* clean Cu(100) single-crystal surface, ordered monolayer of the phosphonic acid C2H7O3P (R-PO(OH)2 → RPO3H* + ½ H2, R = ethyl), packing density 4.51 molecules/nm², 2 per supercell: r2SCAN+rVV10 on rev-vdW-DF2 geometries (remark: this kind of calculation missed its lab check; such changes were mostly too negative) work function difference (coated minus uncoated) -0.99 eV
* bare hexagonal La2O3(0001), ordered monolayer of the sulfonic acid C10H5F17O3S (R-SO3H → RSO3* + H*, R = 1H,1H,2H,2H-perfluorodecyl, H* on a surface anion), packing density 3.74 molecules/nm², 2 per supercell: optB88-vdW on rev-vdW-DF2 geometries (remark: this kind of calculation missed its lab check; such changes were mostly too negative; includes a rearrangement of the surface) change in work function after coating, taken as the vacuum-level step with band bending neglected 1.14 eV
* pristine (110) face of NiAl, ordered monolayer of the carboxylic acid C8H8O2 (R-COOH → RCOO* + ½ H2, R = benzyl), packing density 4.33 molecules/nm², 2 per supercell: rev-vdW-DF2 (remark: this kind of calculation missed its lab check; such changes were mostly too negative) work function difference (coated minus uncoated) -1.62 eV
* bare β-Ga2O3(010), ordered monolayer of the phosphonic acid C8H19O3P (R-PO(OH)2 → RPO3H* + H*, R = octyl, H* on a surface anion), 1.46 molecules per nm², 1 per cell: r2SCAN+rVV10 on rev-vdW-DF2 geometries (remark: this kind of calculation missed its lab check; such changes were mostly too negative; protons moved, so the layer isn't quite the equation's product) change in work function after coating, taken as the vacuum-level step with band bending neglected -0.65 eV
* clean Rh(111) single-crystal surface, ordered monolayer of the phosphonic acid C11H25O3P (R-PO(OH)2 → RPO3H* + ½ H2, R = undecyl), packing density 4.6 molecules/nm², 2 per supercell: BEEF-vdW on rev-vdW-DF2 geometries (remark: this kind of calculation missed its lab check; such changes were mostly too negative) work function difference (coated minus uncoated) -1.32 eV
* bare tetragonal SrTiO3(001), TiO2-ended, ordered monolayer of the sulfonic acid C4H10O3S (R-SO3H → RSO3* + H*, R = butyl, H* on a surface anion), packing density 2.2 molecules/nm², 2 per supercell: r2SCAN+rVV10 on rev-vdW-DF2 geometries (remark: this kind of calculation missed its lab check; such changes were mostly too negative) change in work function after coating, taken as the vacuum-level step with band bending neglected -0.04 eV
* alpha-phase Al2O3 with a clean exposed (1-102) plane, ordered monolayer of the phosphonic acid C10H6F17O3P (R-PO(OH)2 → RPO3H* + H*, R = 1H,1H,2H,2H-perfluorodecyl, H* on a surface anion), packing density 2.74 molecules/nm², 2 per supercell: rev-vdW-DF2 (remark: this kind of calculation missed its lab check; such changes were mostly too negative; protons moved, so the layer isn't quite the equation's product) change in work function after coating, taken as the vacuum-level step with band bending neglected 0.78 eV
* clean Ag(111) single-crystal surface, ordered monolayer of the phosphonic acid C2H7O3P (R-PO(OH)2 → RPO3H* + ½ H2, R = ethyl), packing density 3.97 molecules/nm², 2 per supercell: rev-vdW-DF2 (remark: this kind of calculation missed its lab check; such changes were mostly too negative) work function difference (coated minus uncoated) -0.65 eV
* clean Ru(10-10) single-crystal surface, ordered monolayer of the phosphonic acid C12H27O3P (R-PO(OH)2 → RPO3H* + ½ H2, R = dodecyl), packing density 3.49 molecules/nm², 2 per supercell: BEEF-vdW on rev-vdW-DF2 geometries (remark: this kind of calculation missed its lab check; such changes were mostly too negative) work function difference (coated minus uncoated) -1.10 eV
* bare Nb(110), ordered monolayer of the carboxylic acid C11H5F17O2 (R-COOH → RCOO* + ½ H2, R = 1H,1H,2H,2H-perfluorodecyl), 3.26 molecules per nm², 1 per cell: r2SCAN+rVV10 on rev-vdW-DF2 geometries (remark: this kind of calculation missed its lab check; such changes were mostly too negative; a carboxylate has bent over, and binds through its carbon too) work function difference (coated minus uncoated) 0.58 eV
* bare Pd(111), ordered monolayer of the amine C10H6F17N (R-NH2 → RNH2*, R = 1H,1H,2H,2H-perfluorodecyl), 3.81 molecules per nm², 1 per cell: r2SCAN+rVV10 on rev-vdW-DF2 geometries (remark: this kind of calculation missed its lab check; r2SCAN+rVV10's magnetism here may be an artefact; such changes were mostly too negative) work function difference (coated minus uncoated) -1.67 eV
* pristine (110) face of RuAl, ordered monolayer of the sulfonic acid C4H10O3S (R-SO3H → RSO3* + ½ H2, R = butyl), packing density 3.19 molecules/nm², 2 per supercell: rev-vdW-DF2 (remark: this kind of calculation missed its lab check; r2SCAN+rVV10's magnetism here may be an artefact; such changes were mostly too negative) work function difference (coated minus uncoated) -2.04 eV
* bare monoclinic ZrO2(001) substrate, ordered monolayer of the phosphonic acid C10H6F17O3P (R-PO(OH)2 → RPO3H* + H*, R = 1H,1H,2H,2H-perfluorodecyl, H* on a surface anion), packing density 1.86 molecules/nm², 1 per supercell: BEEF-vdW on rev-vdW-DF2 geometries (remark: this kind of calculation missed its lab check; such changes were mostly too negative; the surface may rebuild to a lower form; protons moved, so the layer isn't quite the equation's product; includes a rearrangement of the surface; the reference surface relaxed to a lower form) change in work function after coating, taken as the vacuum-level step with band bending neglected -0.53 eV
* (111)-oriented germanium passivated with one hydrogen atom on each topmost atom, ordered monolayer of the alkene C6H12 (Ge-H* + R-CH=CH2 → Ge-CH2CH2R*, R = butyl), packing density 4.81 molecules/nm², 2 per supercell: BEEF-vdW on rev-vdW-DF2 geometries (remark: this kind of calculation missed its lab check; such changes were mostly too negative) change in work function after coating, taken as the vacuum-level step with band bending neglected -0.88 eV
* clean Ta(110) single-crystal surface, ordered monolayer of the alkyne C8H6 (R-C≡CH → RCC* + ½ H2, R = phenyl), packing density 3.72 molecules/nm², 2 per supercell: r2SCAN+rVV10 on rev-vdW-DF2 geometries (remark: this kind of calculation missed its lab check; such changes were mostly too negative) work function difference (coated minus uncoated) -0.94 eV
* bare Au(111), ordered monolayer of the alcohol C18H38O (R-OH → RO* + ½ H2, R = octadecyl), 4.58 molecules per nm², 1 per cell: BEEF-vdW on rev-vdW-DF2 geometries (remark: this kind of calculation missed its lab check; such changes were mostly too negative; without the herringbone reconstruction) work function difference (coated minus uncoated) -0.70 eV
* clean Ti(0001) single-crystal surface, ordered monolayer of the thiol C4H10S (R-SH → RS* + ½ H2, R = butyl), packing density 4.49 molecules/nm², 1 per supercell: optB88-vdW on rev-vdW-DF2 geometries (remark: this kind of calculation missed its lab check; r2SCAN+rVV10's magnetism here may be an artefact; such changes were mostly too negative; noisy by about 0.05 eV; without spin, though the layer may be magnetic) work function difference (coated minus uncoated) -1.92 eV
* clean Ni(111) single-crystal surface, ordered monolayer of the amine C18H39N (R-NH2 → RNH2*, R = octadecyl), packing density 5.5 molecules/nm², 2 per supercell: r2SCAN+rVV10 on rev-vdW-DF2 geometries (remark: this kind of calculation missed its lab check; such changes were mostly too negative) work function difference (coated minus uncoated) -3.29 eV
* clean Co(0001) single-crystal surface, ordered monolayer of the thiol C11H22S (R-SH → RS* + ½ H2, R = undec-10-enyl), packing density 5.44 molecules/nm², 2 per supercell: optB88-vdW on rev-vdW-DF2 geometries (remark: this kind of calculation missed its lab check; such changes were mostly too negative; noisy by about 0.05 eV) work function difference (coated minus uncoated) -1.32 eV
* bare Mo(110), ordered monolayer of the carboxylic acid C7H5F9O2 (R-COOH → RCOO* + ½ H2, R = 1H,1H,2H,2H-perfluorohexyl), 3.58 molecules per nm², 1 per cell: BEEF-vdW on rev-vdW-DF2 geometries (remark: this kind of calculation missed its lab check; such changes were mostly too negative; a carboxylate has bent over, and binds through its carbon too) work function difference (coated minus uncoated) 0.98 eV
* bare CoSi2(111), ending in a Si-Co-Si trilayer, ordered monolayer of the carboxylic acid C9H18O2 (R-COOH → RCOO* + ½ H2, R = octyl), packing density 5.47 molecules/nm², 2 per supercell: BEEF-vdW on rev-vdW-DF2 geometries (remark: this kind of calculation missed its lab check; such changes were mostly too negative; includes a rearrangement of the surface) work function difference (coated minus uncoated) -3.01 eV
* bare W(110), ordered monolayer of the phosphonic acid C6H2F5O3P (R-PO(OH)2 → RPO3H* + ½ H2, R = pentafluorophenyl), 3.54 molecules per nm², 2 per cell: r2SCAN+rVV10 on rev-vdW-DF2 geometries (remark: this kind of calculation missed its lab check; such changes were mostly too negative) work function difference (coated minus uncoated) -1.40 eV
* pristine (100) face of ZrN, ordered monolayer of the phosphonic acid C8H19O3P (R-PO(OH)2 → RPO3H* + ½ H2, R = octyl), packing density 3.18 molecules/nm², 1 per supercell: rev-vdW-DF2 (remark: this kind of calculation missed its lab check; such changes were mostly too negative) work function difference (coated minus uncoated) 0.17 eV
* unpassivated (110) face of rutile-structured TiO2, ordered monolayer of the thiol C11H24S (R-SH → RS* + H*, R = undecyl, H* on a surface anion), packing density 3.49 molecules/nm², 2 per supercell: optB88-vdW on rev-vdW-DF2 geometries (remark: this kind of calculation missed its lab check; sensitive to the slab's thickness; such changes were mostly too negative; protons moved, so the layer isn't quite the equation's product) change in work function after coating, taken as the vacuum-level step with band bending neglected -1.22 eV
* hydroxylated wurtzite ZnO(0001), with 5.6 bridging OH per nm², ordered monolayer of the silanetriol C10H7F17O3Si (O-H* + R-Si(OH)3 → O-Si(OH)2R* + H2O, R = 1H,1H,2H,2H-perfluorodecyl), packing density 2.77 molecules/nm², 1 per supercell: optB88-vdW on rev-vdW-DF2 geometries (remark: this kind of calculation missed its lab check; the polar slab has an unscreened field; such changes were mostly too negative; the silanes aren't cross-linked; protons moved, so the layer isn't quite the equation's product; includes a rearrangement of the surface) change in work function after coating, taken as the vacuum-level step with band bending neglected 3.23 eV
* unpassivated (110) face of rutile-structured SnO2, ordered monolayer of the amine C12H27N (R-NH2 → RNH2*, R = dodecyl), packing density 4.66 molecules/nm², 2 per supercell: rev-vdW-DF2 (remark: this kind of calculation missed its lab check; sensitive to the slab's thickness; such changes were mostly too negative; not every molecule is bonded to the surface) change in work function after coating, taken as the vacuum-level step with band bending neglected -2.37 eV
* bare Al(111), ordered monolayer of the carboxylic acid C11H5F17O2 (R-COOH → RCOO* + ½ H2, R = 1H,1H,2H,2H-perfluorodecyl), 3.63 molecules per nm², 1 per cell: BEEF-vdW on rev-vdW-DF2 geometries (remark: this kind of calculation missed its lab check; such changes were mostly too negative; a thicker slab binds a little more weakly) work function difference (coated minus uncoated) 0.55 eV
* pristine (10-10) face of GaN, ordered monolayer of the carboxylic acid C13H10O2 (R-COOH → RCOO* + H*, R = biphenyl-4-yl, H* on a surface anion), packing density 3.04 molecules/nm², 1 per supercell: r2SCAN+rVV10 on rev-vdW-DF2 geometries (remark: this kind of calculation missed its lab check; such changes were mostly too negative) change in work function after coating, taken as the vacuum-level step with band bending neglected -1.50 eV
* clean Ir(111) single-crystal surface, ordered monolayer of the thiol C11H24S (R-SH → RS* + ½ H2, R = undecyl), packing density 5.24 molecules/nm², 1 per supercell: rev-vdW-DF2 (remark: this kind of calculation missed its lab check; such changes were mostly too negative) work function difference (coated minus uncoated) -2.38 eV
* OH-terminated 4H-SiC(0001), one OH per outermost Si atom, ordered monolayer of the aminosilane C10H12F5NSi (O-H* + R-SiMe2(NMe2) → O-SiMe2R* + HNMe2, R = pentafluorophenyl), packing density 3.05 molecules/nm², 2 per supercell: BEEF-vdW on rev-vdW-DF2 geometries (remark: this kind of calculation missed its lab check; on the hexagonally stacked one of this polytype's two terraces; such changes were mostly too negative; the uncoated slab has two close forms, which differ in work function) change in work function after coating, taken as the vacuum-level step with band bending neglected 1.07 eV
* clean Pt(111) single-crystal surface, ordered monolayer of the carboxylic acid C7H6O2 (R-COOH → RCOO* + ½ H2, R = phenyl), packing density 3.75 molecules/nm², 1 per supercell: optB88-vdW on rev-vdW-DF2 geometries (remark: this kind of calculation missed its lab check; such changes were mostly too negative; noisy by about 0.05 eV) work function difference (coated minus uncoated) -2.05 eV
* bare θ-TaN(0001), ending in Ta, ordered monolayer of the thiol C8H18S (R-SH → RS* + ½ H2, R = octyl), 4.48 molecules per nm², 1 per cell: optB88-vdW on rev-vdW-DF2 geometries (remark: this kind of calculation missed its lab check; such changes were mostly too negative; noisy by about 0.05 eV) work function difference (coated minus uncoated) -1.96 eV